PBE run on niobium ditelluride, two-dimensional structure finished: density of states within about 0.2 eV of the Fermi energy = 1.047 states/eV per atom, mean 2D Young's modulus = 52.46 N/m
r²SCAN run on LuNi2Si2 [I4/mmm], -3% biaxial strain in the (001) plane finished: lattice strain Δd/d0 of the (001) planes = 2.976 %
LDA run on Pb2MoWO8 [I-4], -3% uniaxial strain along [110], other dimensions held finished: computed Eg^dir = 2.613 eV
LDA run on Ga2Ir [P4/mmm], on the lattice of Ga2Cu finished: density of states within about 0.2 eV of the Fermi energy = 0.404 states/eV per atom, mean carrier speed at the Fermi energy = 7.647 10⁵ m/s